Computed values

Q: What does MACE-MPA-0 (machine-learned potential) give for Mn2AsPO8 in Amm2 (remark: doubtful: the cell and its end members may not have kept one structure)?
A: The ΔH_mix relative to MnPO4 (Cmcm) and MnAsO4 (Cmcm) is 1.385 meV per atom.